Computed values

GGA-PBEsol predicts that 5-atom Al nucleus on a Ru(0001) substrate (lowest form found, unreacted with the surface) (remark: the same calculation in r2SCAN+rVV10 missed its lab check) has a cluster binding energy per atom vs. separated adatoms on the surface (positive = bound) of 0.22 eV, a formation energy per atom with respect to bulk metal of -0.91 eV, an average energy per atom needed to remove all atoms of the cluster from the surface to vacuum as free atoms of 4.72 eV and an energy cost of dividing into two surface-bound clusters with 3 and 2 atoms of 0.56 eV.

r2SCAN+rVV10//rev-vdW-DF2 gives the reaction H$_2$* + Cl* → HCl* + H* on Ir(111) (remark: not checked against measurements) a ΔE$_{rxn}$ (species adsorbed separately) of 0.17 eV.

r2SCAN-D4/SMD//B3LYP-D4 predicts that the aqueous oxidation of the Si-Si bond of Si(OH)3-SiH2BH3⁻ (a cluster model of boron-doped silicon) by peracetic acid (3 further explicit waters, etchant at 1 mol/L, one-step oxidation) (remark: this method missed its lab check) has a free energy of the pre-reaction complex with respect to the isolated reactants at 25 °C of 9.3 kJ mol⁻¹, a Gibbs energy of the transition state relative to the separated reactants (2 Si-O bonds form, Si-Si breaks, O-O breaks and 2 H transfers, 25 °C) of 43.0 kJ/mol and a relative free energy of the product complex (PC) at 25 °C, with the sum of the isolated reactants set to zero of -531.5 kJ mol⁻¹.

rev-vdW-DF2 gives Sc(cyclo[CCHCHCHCH]) adsorbed on Sc/Si-terminated ScSi(010) (axes c < a < b) (remark: the program warned about an electronic state) a net adsorbate charge (Bader partitioning of the electron density) of -0.46 e, an adsorption-induced work function shift Δφ for a surface area of 1.16 nm² per adsorbate of 0.10 eV and a top harmonic vibrational frequency of the adsorbed species of 3128 cm-1.

LDA on rescaled PBEsol geometries predicts that the (5 -1 1) surface of Cu (Fm-3m) (unreconstructed, vicinal to (100)) (remark: not checked against measurements) has a workfunction of 4.83 eV.

RPBE//rev-vdW-DF2 predicts that CH$_2$NHC* ⟶ CH$_2$NC* + H* at the Ni-terminated (100) facet of δ-phase Ni$_2$Si (lattice constants b < a < c) has an activation barrier relative to the adsorbed reactant of 0.82 eV.

HSE06 on r2SCAN geometries gives an O atom (bonded to 2 In and 1 Ga; to 2 In and 2 Ga without the defect; 3.27 Å from the defect) at an O vacancy (charge +2; the missing O was bonded to 1 Ga and 3 Zn; nearest metals Zn at 2.1 Å, Zn at 2.6 Å, Zn at 2.7 Å, Ga at 2.9 Å and In at 3.5 Å) in amorphous-phase InGaZnO$_4$ (remark: such values missed their lab check; a learned potential made the glass) a ¹⁷O quadrupole coupling constant (C_Q) of 4.63 MHz.

harmonic transition-state theory on optB88-vdW//rev-vdW-DF2 predicts that the reaction H2O* → OH* + H* on Mo(111) (remark: the same calculation in rev-vdW-DF2 missed its lab check on barriers) has a log10 k$_{fwd}$ (s⁻¹) at 200 °C of 9.2, a log10 k$_{fwd}$ (s⁻¹) at 300 °C of 9.8, a log10 k$_{fwd}$ (s⁻¹) at 400 °C of 10.2, a log10(k$_{rev}$/s⁻¹) at 300 °C, per site at unit coverages of -0.2 and a log10 γ at 300 °C, γ = reaction probability per gas-surface collision of 0.0.

r2SCAN-D4//ωB97X-D3(BJ) gives the gas-phase dissociative ionization e⁻ + AlF3(NHMe2) → AlF2(NHMe2)⁺ + F + 2 e⁻ (remark: not checked against measurements) a thermochemical threshold at 0 K of 13.16 eV.

HSE06-D3(BJ)//r2SCAN+rVV10 with a ωB97M-V cluster correction gives the etch step (*NH)(*O)2SiF + HF(g) + HF(g) → (*NH)(*O)SiF2 + *OH + HF(g) (HF breaking the Si-O back bond, with a second HF as the proton's relay; NH in place of one of the site's O neighbours) on hydroxylated α-cristobalite SiO$_2$(101) (4.9 OH/nm², single silanols) (1.63 nm² cell) (remark: not checked against measurements; a better way to the gas may need less) a desorption energy of the gas-phase product of 0.49 eV.

scalar-relativistic CCSD(T) predicts that an isolated neutral He–Ar atom pair (lowest electronic state found, relative to the separate atoms) (remark: the same calculation in r2SCAN missed its lab check on noble gases' repulsion below 80 eV) has an energy relative to the separated atoms at R = 0.25 Å of 623.1 eV, an energy relative to the separated atoms at R = 0.3 Å of 440.5 eV, an energy relative to the separated atoms at R = 0.35 Å of 317.7 eV, an energy relative to the separated atoms at R = 0.4 Å of 232.2 eV, an energy relative to the separated atoms at R = 0.45 Å of 172.0 eV and an energy relative to the separated atoms at R = 0.5 Å of 129.3 eV.

rev-vdW-DF2//r2SCAN+rVV10 predicts that the reaction Cl* + H* → HCl(g) (recombinative desorption) at neighbouring atoms of two dimers in one row (Si-Cl and Si-H) on H/Si(001)-(2×1) (H on the remaining sites, one Sb at the other end of the first atom's dimer) (no H on Sb, 2.36 nm² cell) (remark: not checked against measurements) has a ΔE to the non-interacting products (reaction energy) of 3.12 eV.

rev-vdW-DF2 predicts that B adatom overlayer on W(110) (1.14 nm² cell) (remark: lies above a mixture of thinner and denser layers in rev-vdW-DF2) has a work function at an adsorbate density of 22.0 nm⁻² of 5.93 eV and an average Bader charge per adsorbate at a coverage of 22.0 nm⁻² of -0.30 e.

PBEsol at r2SCAN's lattice gives the N$_\text{i}$–Ge$_\text{Si}$ complex in silicon-I (charge 0, Cs symmetry) (remark: further local modes may be missing) an average N–Si bond length (3 bonds of the defect N, 64-site supercell, single k-point) of 1.757 angstrom.

PBEsol ΔSCF on r2SCAN+rVV10 geometries predicts that a C atom (bonded to 2 H and 2 C; one of 2 alike) of gaseous pyrrolidine (isolated molecule) has a C 1s XPS binding energy on the vacuum scale with single-line experimental calibration of 290.53 eV and a shift in C 1s core ionisation energy relative to carbon attached to 4 H in CH$_4$ gas of -0.31 eV.

r2SCAN+rVV10 gives HfCp(NMe2)3 adsorbed on bare bixbyite Y2O3(111) (coverage 0.52 per nm², intact) a Bader net charge on the adsorbed molecule or its fragments of -0.18 e and a VL shift upon adsorption of -0.13 eV.